First-principles data

With DFT-r2SCAN, we obtain for GeVS2 [P63/mmc] a L* value of 78, a color coordinate a* of -6, a colour coordinate b* of -2 and a CIELAB chroma C* of 6. Calculations on cubic RhZn$_3$Ga [P2$_1$3] with DFT-r2SCAN yield a L* value of 79, a color coordinate a* of 1, a colour coordinate b* of -2 and a CIELAB chroma C* of 3. With r2SCAN+rVV10, we obtain for cubic La$_3$Se$_4$ [I-43d] a L* value of 54, a color coordinate a* of 1, a colour coordinate b* of -11 and a CIELAB chroma C* of 11. Calculations on tetragonal HfZrNi$_2$Cu$_2$In$_2$ [P-4m2] with DFT-r2SCAN yield a L* value of 70, a color coordinate a* of 5, a colour coordinate b* of -1 and a CIELAB chroma C* of 5. With DFT-r2SCAN, we obtain for tetragonal LaZrIn$_2$ [P4/mmm] a L* value of 79, a color coordinate a* of 0.00, a colour coordinate b* of 5 and a CIELAB chroma C* of 5. With DFT-r2SCAN, we obtain for tetragonal CaNbGe [P4/nmm] a L* value of 74, a color coordinate a* of 4, a colour coordinate b* of -7 and a CIELAB chroma C* of 8. With DFT-r2SCAN, we obtain for tetragonal CoNi$_3$Al$_4$ [P4/mmm] a L* value of 67, a color coordinate a* of 8, a colour coordinate b* of -5 and a CIELAB chroma C* of 10. Calculations on cubic ZrCu$_4$Ga [F-43m] with DFT-r2SCAN yield a L* value of 87, a color coordinate a* of 0.00, a colour coordinate b* of 7 and a CIELAB chroma C* of 7. With DFT-r2SCAN, we obtain for tetragonal Ca$_2$NiRhGe$_2$ [P-4m2] a L* value of 73, a color coordinate a* of 0.00, a colour coordinate b* of 2 and a CIELAB chroma C* of 2. With DFT-r2SCAN, we obtain for tetragonal Au$_2$NiAl [P4/mmm] a L* value of 80, a color coordinate a* of -6, a colour coordinate b* of -3 and a CIELAB chroma C* of 6. Calculations on tetragonal Ba$_2$Au$_3$AlGe$_4$ [P-4m2] with DFT-r2SCAN yield a L* value of 76, a color coordinate a* of -1, a colour coordinate b* of 0.00 and a CIELAB chroma C* of 1. With DFT-r2SCAN, we obtain for orthorhombic Sr$_2$NiGe$_3$ [Pmm2] a L* value of 71, a color coordinate a* of 3, a colour coordinate b* of -1 and a CIELAB chroma C* of 3. Calculations on Sc4Rh2Pt3 [C2/m] with DFT-r2SCAN yield a L* value of 75, a color coordinate a* of 2, a colour coordinate b* of 7 and a CIELAB chroma C* of 7. Calculations on trigonal Ca$_3$Au$_2$Zn$_2$P$_4$ [P-3m1] with DFT-r2SCAN yield a L* value of 71, a color coordinate a* of -4, a colour coordinate b* of 0.00 and a CIELAB chroma C* of 4. With DFT-r2SCAN, we obtain for cubic Rh$_3$InC [Pm-3m] a L* value of 78, a color coordinate a* of 6, a colour coordinate b* of 0.00 and a CIELAB chroma C* of 6. With DFT-r2SCAN, we obtain for orthorhombic Hf$_2$ZrNi$_2$AuZn$_3$ [Amm2] a L* value of 82, a color coordinate a* of -2, a colour coordinate b* of 2 and a CIELAB chroma C* of 3. Calculations on rhombohedral TaS$_2$ [R-3m] with r2SCAN+rVV10 yield a L* value of 72, a color coordinate a* of -4, a colour coordinate b* of 27 and a CIELAB chroma C* of 27. With DFT-r2SCAN, we obtain for hexagonal NaEuPt$_2$P$_2$ [P6$_3$/mmc] a L* value of 77, a color coordinate a* of -4, a colour coordinate b* of 4 and a CIELAB chroma C* of 5. With DFT-r2SCAN, we obtain for La2PdCuAs2O2 [P-4m2] a L* value of 61, a color coordinate a* of -4, a colour coordinate b* of -7 and a CIELAB chroma C* of 8. With DFT-r2SCAN, we obtain for Mg2IrPd [Fm-3m] a L* value of 84, a color coordinate a* of 2, a colour coordinate b* of 3 and a CIELAB chroma C* of 3. Calculations on TiCd [P4/nmm] with DFT-r2SCAN yield a L* value of 81, a color coordinate a* of -5, a colour coordinate b* of 5 and a CIELAB chroma C* of 7. Calculations on rhombohedral Ca$_2$Y$_2$Pt$_3$ [R-3m] with DFT-r2SCAN yield a L* value of 78, a color coordinate a* of -6, a colour coordinate b* of 3 and a CIELAB chroma C* of 7. With DFT-r2SCAN, we obtain for orthorhombic CaAgSi [Imm2] a L* value of 74, a color coordinate a* of -3, a colour coordinate b* of -6 and a CIELAB chroma C* of 6. With r2SCAN+rVV10, we obtain for tetragonal Sr$_4$LaTe$_5$ [I4/mmm] a L* value of 48, a color coordinate a* of 1, a colour coordinate b* of -11 and a CIELAB chroma C* of 11. Calculations on tetragonal FeBON [P4/nmm] with DFT-r2SCAN yield a L* value of 60, a color coordinate a* of 6, a colour coordinate b* of 3 and a CIELAB chroma C* of 6. Calculations on tetragonal Y$_2$Pt$_3$AgSi$_4$ [P-4m2] with DFT-r2SCAN yield a L* value of 70, a color coordinate a* of 8, a colour coordinate b* of 2 and a CIELAB chroma C* of 8. Calculations on monoclinic Y$_6$AsTe$_3$S$_2$ [C2/m] with r2SCAN+rVV10 yield a L* value of 65, a color coordinate a* of 4, a colour coordinate b* of 16 and a CIELAB chroma C* of 17. Calculations on ErPd2Si2 [I4/mmm] with DFT-r2SCAN yield a L* value of 78, a color coordinate a* of 3, a colour coordinate b* of 11 and a CIELAB chroma C* of 11. Calculations on hexagonal ScNi$_2$In [P6$_3$/mmc] with DFT-r2SCAN yield a L* value of 71, a color coordinate a* of 10, a colour coordinate b* of -3 and a CIELAB chroma C* of 10. Calculations on tetragonal Ta$_2$S$_8$At [I422] with r2SCAN+rVV10 yield a L* value of 65, a color coordinate a* of -4, a colour coordinate b* of -4 and a CIELAB chroma C* of 6. With DFT-r2SCAN, we obtain for cubic CaLaAgGe [F-43m] a L* value of 77, a color coordinate a* of -3, a colour coordinate b* of -10 and a CIELAB chroma C* of 11. Calculations on tetragonal Zr$_2$WSi$_2$ [P4/mbm] with DFT-r2SCAN yield a L* value of 76, a color coordinate a* of 0.00, a colour coordinate b* of 2 and a CIELAB chroma C* of 2.